At the r2SCAN meta-GGA level, HfCoNiSi2 in I-4m2 shows a magnetic moment of 0.22 Bohr magnetons per atom.